Calculated properties

Q: What does r²SCAN+D3(BJ)+SOC give for silicon incorporated on the germanium sublattice (SiGe) (site 2 of 5) in Sn2Ge5 (space group P-1, #2) (1 out of 20) (remark: doubtful: it includes the strain energy of another functional's geometry)?
A: The substitution energy is 0.09 eV.

Q: What does DFT (PBEsol) give for a neutral tellurium vacancy (VTe) in Na6OTe2 (space group P-3m1, #164) (27-site supercell, all Δμ = 0 relative to the elemental phases)?
A: The formation energy is 3.57 eV.

Q: What does DFT (PBEsol) give for Cs2ThBr6 (space group Fm-3m, #225)?
A: The volume per atom is 38.3 A^3/atom.

Task: estimate the r2SCAN meta-GGA result for phosphorus incorporated on the sulfur sublattice (PS) (site 1 of 2) in Ag2Al2S3Se (space group C2, #5) (1 out of 12).
Answer: lattice parameter a 12.04 Å, b lattice parameter 5.768 Å, unit-cell edge length c 5.814 Å, doped-site bond distance d_avg, averaged over the 4 nearest neighbours 2.378 Å and relative variation of the volume per atom 0.266 %

Task: estimate the r²SCAN+rVV10 result for arsenic incorporated on the silicon sublattice (AsSi) in Sc2Fe3Si (space group P6_3/mmc, #194) (1 out of 6).
Answer: D(E) averaged from about 0.4 eV below to about 0.4 eV above E_F 0.687 states/eV per atom, spin polarisation near the Fermi level -37.91 %, net spin magnetic moment per cell 30.92 μ_B and maximum site-projected spin moment 2.380 μ_B

Task: estimate the DFT (PBEsol) result for arsenic incorporated on the nitrogen sublattice (AsN) in CsBiN (space group C2/m, #12) (1 out of 8).
Answer: D(E) averaged from about 0.4 eV below to about 0.4 eV above E_F 0.542 states/eV per atom

Q: What does DFT (PBEsol) give for tungsten incorporated on the uranium sublattice (WU) in Ba2UCoO6 (space group Fm-3m, #225) (1 out of 4) (remark: doubtful)?
A: The D(E) averaged from about 0.4 eV below to about 0.4 eV above E_F is 0.448 states/eV per atom and the spin polarisation near the Fermi level is -66.42 %.

Task: estimate the mBEEF result for a neutral germanium-on-selenium antisite (GeSe) (site 1 of 7) in Sn2Ge2SSe7 (space group P3m1, #156) (36-site supercell, all Δμ = 0 relative to the elemental phases) (remark: doubtful: it includes the strain energy of another functional's geometry).
Answer: formation energy 0.83 eV

Q: What does MACE-MPA-0 (machine-learned potential) give for V3GaC (space group Cmcm, #63)?
A: The volume per atom is 11.9 A^3/atom.

Q: What does HSE06 hybrid DFT give for Pt3Ni5 (110) (space group P4/mmm, #123) (9.4 Å thick film)?
A: The magnetic moment per atom is 0.71 μB/atom.

Task: estimate the vdW-DF-C09 result for aluminum incorporated on the chromium sublattice (AlCr) in BaCrS2 (space group P4/nmm, #129) (1 out of 8) (remark: doubtful: the moment doesn't fit the electron count, so bands are partly filled on this k-mesh).
Answer: calculated energy of the lowest unoccupied state relative to the highest occupied state 0.000 eV

Q: What does HSE06 hybrid DFT give for a (010) slab of cesium metavanadate (CsVO3) (space group Pbcm, #57) (18.2 Å thick film)?
A: The ionization potential (IP) is 7.01 eV.